{"compound": "N-substituted Si₃Ge (P-4m2, 1.56% of Ge atoms replaced, dopant density 1.9×10²⁰ cm⁻³)", "system": "ordered (non-random) alloy, ordered array of neutral dopants, undoped-host r2SCAN cell, site point group Cs, SOC off", "method": "TASK on r²SCAN geometries", "remark": "not checked against measurements; another form is close in energy, and other methods may prefer it", "spin-down (minority) shift on doping of the lowest branch of the split conduction band edge [eV]": -0.048, "spectral wt. (lowest CB-edge sublevel, minority spin) [%]": 82, "energy of the second-lowest minority-spin CBM-derived level relative to the undoped CBM [eV]": 0.233, "2nd-lowest Ec sublevel spectral weight (minority spin) [%]": 14}
{"compound": "2H-WSe2 (P63/mmc) with Br on 2.08% of the Se sites (6.7×10²⁰ cm⁻³)", "system": "bulk layered crystal, periodic array of neutral dopants, at the undoped r2SCAN+rVV10 lattice, no spin-orbit coupling", "method": "LAK on r²SCAN+rVV10 geometries", "remark": "not checked against measurements", "energy shift upon doping of the lowest majority-spin level of the split conduction band minimum [eV]": -0.166, "spectral weight carried by the lowest component of the split majority-spin conduction band edge [%]": 40, "doping-induced shift of the second-lowest majority-spin CBM sublevel [eV]": -0.029, "majority-spin spectral weight of the second-lowest level of the split bottom of the conduction band [%]": 44, "doping-induced energy shift of the 3rd-lowest sublevel of the split conduction band edge, majority spin [eV]": 0.048, "third-lowest split CB-edge level spectral weight, majority spin [%]": 10}
{"compound": "4H-SiC (space group P6₃mc) in which Cd replaces 2.78% of the C atoms (1.3×10²¹ cm⁻³)", "system": "periodically repeated neutral dopants, h site coordinated by 4 Si, r2SCAN lattice constants of the pristine host, site symmetry 3m, no SOC", "method": "LAK on r²SCAN geometries", "remark": "not checked against measurements; another form is close in energy, and other methods may prefer it", "energy shift upon doping of the lowest majority-spin level of the split conduction band minimum [eV]": -1.358, "spectral weight carried by the lowest component of the split majority-spin conduction band edge [%]": 11, "doping-induced shift of the second-lowest majority-spin CBM sublevel [eV]": -0.007, "majority-spin spectral weight of the second-lowest level of the split bottom of the conduction band [%]": 57, "doping-induced energy shift of the 3rd-lowest sublevel of the split conduction band edge, majority spin [eV]": 0.197, "third-lowest split CB-edge level spectral weight, majority spin [%]": 23}